r2SCAN+rVV10 shifted to the HSE06 gap predicts that TbPaSe4 in C2/m has a refractive index at 589 nm for light polarized almost perpendicular to the bc plane of 2.54, a refractive index along the b axis at 589 nm of 3.09 and a refractive index at 5° from [001] at a wavelength of 589 nm of 3.11.
r2SCAN meta-GGA gives Y₃PdSi₃ in C2/m a n(Y 4d) per atom summed over filled states of 2.1, an EF-referenced center of mass of the occupied Y 4d partial DOS of -2.20 eV, a n(Pd 4d) per atom summed over filled states of 9.2, an EF-referenced center of mass of the occupied Pd 4d partial DOS of -3.71 eV, a n(Si 3p) per atom summed over filled states of 3.0 and an EF-referenced center of mass of the occupied Si 3p partial DOS of -2.85 eV.
r2SCAN meta-GGA predicts that Ca₂AgRh₃O₈ in R3m has a largest sphere-integrated spin magnetic moment of 0.31 μB.
r2SCAN meta-GGA predicts that Ni₇GaSb₂As₂ in I4/mmm has an average partial charge on nickel by Bader partitioning of -0.09 e, an average partial charge on gallium by Bader partitioning of 0.43 e, an average partial charge on antimony by Bader partitioning of 0.26 e and an average partial charge on arsenic by Bader partitioning of -0.15 e.